Computed values

When Bi1 Cu3 (space group I4/mmm, tetragonal) is calculated with GGA-PBEsol, the lowest ω_opt(Γ) (< 0 if imaginary) is 44.43 cm⁻¹.
We ran MACE-MPA-0 (machine-learned potential) on Mg1 Sn3 (space group Pm-3m, cubic) and found that its lowest ω_opt(Γ) (< 0 if imaginary) is 30.94 cm⁻¹.
When Al2 O6 Sr1 Ti1 (space group R32, rhombohedral) is calculated with SevenNet-l3i5 (machine-learned potential), the lowest ω_opt(Γ) (< 0 if imaginary) is -316.2 cm⁻¹.
We ran MACE-MPA-0 (machine-learned potential) on Mn5 Te4 (space group I4/m, tetragonal) and found that its lowest ω_opt(Γ) (< 0 if imaginary) is 63.47 cm⁻¹.
When LuNb2Al4 (space group I4/mmm) is calculated with GGA-PBEsol, the lowest ω_opt(Γ) (< 0 if imaginary) is 97.49 cm⁻¹.
When AlB2-type VB2 (space group P6/mmm) (-2.4% biaxial strain in the (0001) plane) is calculated with PET-OMat-S (machine-learned potential), the lowest ω_opt(Γ) (< 0 if imaginary) is 476.0 cm⁻¹.
When C10H8Cl2F2N2Pt (space group P-1, triclinic) (at 0.5 GPa) is calculated with rVV10, the lowest ω_opt(Γ) (< 0 if imaginary) is 61.33 cm⁻¹.
When Ag5 Pt1 (space group P-62m, hexagonal) is calculated with MACE-MPA-0 (machine-learned potential), the lowest ω_opt(Γ) (< 0 if imaginary) is 66.02 cm⁻¹.
When Mg5 Se6 Sr1 (space group C2/m, monoclinic) is calculated with PET-OMat-S (machine-learned potential), the lowest ω_opt(Γ) (< 0 if imaginary) is 76.35 cm⁻¹.
We ran HSE06 hybrid DFT on Bi2 Ga3 P1 (space group P4/mmm, tetragonal) and found that its lowest ω_opt(Γ) (< 0 if imaginary) is -47.82 cm⁻¹.
When C10H4Cl4N2O2 (space group C2/c, monoclinic) (at 3 GPa) is calculated with r2SCAN+D3(BJ), the lowest ω_opt(Γ) (< 0 if imaginary) is 31.88 cm⁻¹.
We ran r2SCAN+D3(BJ) on C6H2F4O2 (space group P21/c, monoclinic) (ε_biax = +3% in the (010) plane) and found that its lowest ω_opt(Γ) (< 0 if imaginary) is 41.76 cm⁻¹.